First-principles data

At the r2SCAN+rVV10 level, a free-standing (010) slab of polar orthorhombic (Pca21) ZrO2 with 6 cation layers (c as the polar axis, 2 surface oxygen exchanged one-for-one for NH on each side per 27 Å² cell) (remark: not checked against measurements; sensitive to the arrangement of H; the k-mesh can miss a band edge) shows an electron affinity (from the bulk band edge, mean of both faces) of 1.81 eV.

According to one-shot HSE06 on r2SCAN+rVV10 orbitals and geometries, a free-standing (010) slab of polar orthorhombic (Pca21) Hf0.5Zr0.5O2 with 8 cation layers (spontaneous polarization along c, Hf/Zr/Hf/Zr plane sequence, bare slab) (remark: not checked against measurements; the k-mesh can miss a band edge) has an electron affinity (from the bulk band edge, mean of both faces) of 2.64 eV.

According to r2SCAN+rVV10, a freestanding (100)-oriented monoclinic HfO2 (P21/c) thin film with a thickness of 6 cation layers (peroxo groups on both surfaces from 1 additional O per 27 Å² on each) (remark: not checked against measurements; the k-mesh can miss a band edge) has an electron affinity (from the bulk band edge, face with the higher vacuum level) of 4.49 eV and an electron affinity (from the bulk band edge, face with the lower vacuum level) of 3.57 eV.

According to r2SCAN+rVV10, a free-standing (001)-oriented anatase TiO2 film (I41/amd, 6 cation layers thick) (+2% in-plane biaxial strain, unpassivated) (remark: not checked against measurements; the k-mesh can miss a band edge) has an electron affinity (from the bulk band edge, mean of both faces) of 4.72 eV.